compound & symmetry & case & theory & result & expt. \\
\hline
rock-salt ZrN & Fm-3m & - & r2SCAN & density 7.25 g/cm³; cohesive energy 7.18 eV/atom; states at Fermi level 0.32 per eV per atom & density = 7290 kg/m³ (theoretical pore-free density), cohesive energy = 7.51 eV per atom (cubic, atomization energy from thermochemical data at 298 K) \\
Th2Si(P2O7)3 & P21/m & no spin & r2SCAN & density 3.89 g/cm³; cohesive energy 6.02 eV/atom & - \\
CaLaRh2P2 & Imm2 & - & r2SCAN & density 6.21 g/cm³; energy above competing phases 29 meV/atom; states at Fermi level 0.57 per eV per atom & - \\
NaBa$_{2}$BrO$_{6}$ & Fm$\bar{3}$m & - & r2SCAN & density 5.73 g/cm³; energy above competing phases 61 meV/atom; cohesive energy 3.91 eV/atom & - \\
Pd$_{3}$PbBi & P$\bar{6}$m2 & - & r2SCAN+rVV10 & density 12.11 g/cm³; energy above competing phases 89 meV/atom; cohesive energy 4.02 eV/atom; states at Fermi level 0.48 per eV per atom & - \\
Cu$_{4}$TeS$_{3}$ & P$\bar{3}$m1 & - & r2SCAN+rVV10 & density 5.37 g/cm³; energy above competing phases 38 meV/atom; cohesive energy 3.73 eV/atom; states at Fermi level 0.52 per eV per atom & - \\
CsNaLi3Cl5 & Pm & - & r2SCAN & density 2.37 g/cm³; energy above competing phases 34 meV/atom; cohesive energy 3.39 eV/atom & - \\
Th$_{2}$Sb$_{2}$AsS & Pmma & - & r2SCAN+rVV10 & density 8.77 g/cm³; energy above competing phases -12 meV/atom; cohesive energy 5.48 eV/atom; states at Fermi level 0.25 per eV per atom & - \\
TaTc2Be & Fm-3m & - & r2SCAN & density 11.52 g/cm³; energy above competing phases 377 meV/atom; cohesive energy 6.16 eV/atom; states at Fermi level 0.84 per eV per atom & - \\
Pb$_{2}$ZnTeO$_{6}$ & R3m & - & r2SCAN & density 8.96 g/cm³; energy above competing phases 36 meV/atom; cohesive energy 3.94 eV/atom & - \\
Ca$_{3}$Lu$_{2}$Ge$_{3}$O$_{12}$ & Ia$\bar{3}$d & - & r2SCAN & density 5.68 g/cm³; energy above competing phases -37 meV/atom; cohesive energy 5.95 eV/atom & - \\
Li6MgBr6Cl2 & Fm-3m & - & r2SCAN & density 3.25 g/cm³; energy above competing phases 16 meV/atom; cohesive energy 3.26 eV/atom & - \\
BaO & R3m & - & r2SCAN & density 6.00 g/cm³; energy above competing phases 26 meV/atom; cohesive energy 5.17 eV/atom & BaO (Fm-3m): cohesive energy = 5.12 eV per atom (atomization enthalpy at 298 K, from measured heats, thermochemical cycle); BaO (halite, Fm-3m): density = 6.09 g/cm³ (calculated from molar volume) \\
YIrAl & Pnma & - & PBE & density 8.82 g/cm³; energy above competing phases -103 meV/atom; cohesive energy 5.93 eV/atom; states at Fermi level 0.61 per eV per atom & - \\
monazite-type BiPO4 & P21/c & - & r2SCAN & density 6.79 g/cm³; energy above competing phases -88 meV/atom & BiPO4 (P21/m): density = 6.323 g/cm³ \\
Y$_{2}$AlGe$_{2}$ & Immm & - & r2SCAN & density 5.45 g/cm³; energy above competing phases 5 meV/atom; cohesive energy 4.74 eV/atom; states at Fermi level 0.50 per eV per atom & - \\
MgInPO$_{4}$ & Pna2$_{1}$ & - & r2SCAN & density 3.54 g/cm³; energy above competing phases 80 meV/atom; cohesive energy 5.03 eV/atom & - \\
α-cuprous tetrachloroaluminate & - & - & r2SCAN+rVV10 & density 2.75 g/cm³; energy above competing phases 7 meV/atom; cohesive energy 3.63 eV/atom & - \\
PbZrTe & P4/nmm & - & rev-vdW-DF2 & density 9.18 g/cm³; energy above competing phases 135 meV/atom; states at Fermi level 0.31 per eV per atom & - \\
ScAlBr$_{6}$ & C2 & - & r2SCAN & density 3.75 g/cm³; energy above competing phases 11 meV/atom; cohesive energy 3.55 eV/atom & - \\
KSnAs & Pmn2$_{1}$ & - & r2SCAN & density 4.00 g/cm³; cohesive energy 2.78 eV/atom & - \\
NaAlSnS$_{4}$ & I$\bar{4}$ & - & LDA & density 2.97 g/cm³ & - \\
Ba$_{2}$Rh$_{2}$Si$_{2}$Bi & I4/mmm & - & r2SCAN & density 6.77 g/cm³; energy above competing phases 71 meV/atom; cohesive energy 4.74 eV/atom; states at Fermi level 0.34 per eV per atom & - \\
TlMnIO$_{6}$ & P312 & - & r2SCAN+U & density 5.76 g/cm³; energy above competing phases 22 meV/atom & - \\